Within DFT-LDA, Cu2Ga2TeS3 [C2, no. 5] (remark: doubtful: it includes the strain energy of another functional's geometry) is found to have an alloy formation enthalpy from the I-42d parent compounds CuGaTe2 and CuGaS2 of 36.80 meV/atom.